crystal; space group; case; functional; remark; result
hexagonal NaIBr2; P6_3/mmc, no. 194; Br-site Te (Te_Br), 1-in-16 replacement; BLYP; -; "net spin magnetic moment per cell 1 μB; highest spin moment of any atom 0.284 μB"
tetragonal ZnBeTe2; P-4m2, no. 115; neutral Be-on-Te antisite defect (Be_Te), supercell of 32 atoms; r²SCAN; -; "net spin magnetic moment per cell 2 μB; highest spin moment of any atom 0.452 μB"
scheelite-type barium molybdate; I4_1/a, no. 88; Mo-site Ti (Ti_Mo), 1-in-4 replacement; PBEsol+U; -; "net spin magnetic moment per cell 2.001 μB; highest spin moment of any atom 0.555 μB"
orthorhombic AuCs2Sb; Cmcm, no. 63; neutral Sb vacancy defect (v_Sb), supercell of 32 atoms; MS-PBEl; -; "net spin magnetic moment per cell 0.999 μB; highest spin moment of any atom 0.017 μB"
cubic RhNaFr2F6; Fm-3m, no. 225; Na-site Pb (Pb_Na), 1-in-4 replacement; r2SCAN+rVV10; -; "net spin magnetic moment per cell 1 μB; highest spin moment of any atom 0.261 μB"
Cs3CdCl5; I4/mcm; neutral Cl vacancy (6-fold site), 36-atom cell; r²SCAN; -; "net spin magnetic moment per cell 1 μB; highest spin moment of any atom 0.233 μB"
cubic NiPd7; Fm-3m, no. 225; neutral H interstitial (H_i), supercell of 32 atoms; r²SCAN; doubtful; net spin magnetic moment per cell 12.98 μB
monoclinic HfY2O5; C2/c, no. 15; neutral Hf vacancy defect (v_Hf), supercell of 32 atoms; r²SCAN; doubtful: the cell, or its vacuum, may be too small for this result; "net spin magnetic moment per cell 2 μB; highest spin moment of any atom 0.702 μB"
monoclinic ZnTlCl3; Cc, no. 9; neutral Cl vacancy defect (v_Cl) (site 2 of 3), supercell of 30 atoms; BEEF-vdW; -; "net spin magnetic moment per cell 0.999 μB; highest spin moment of any atom 0.206 μB"
cubic Ir3Fe; Pm-3m, no. 221; Ir-site Pt (Pt_Ir), doped with 8.33% platinum; optB86b-vdW+SOC; doubtful; "net spin magnetic moment per cell 11.43 μB; highest spin moment of any atom 2.496 μB"
tin(IV) sulfide; I4_1/amd, #141; Re substituting for Sn, 1 in 8; r²SCAN; -; "net spin magnetic moment per cell 3 μB; highest spin moment of any atom 1.826 μB"
Li4NbFe3O12; P2; neutral Li vacancy (site 4 of 4), 40-atom cell; r²SCAN; not the ground state; "net spin magnetic moment per cell 17 μB; highest spin moment of any atom 2.348 μB"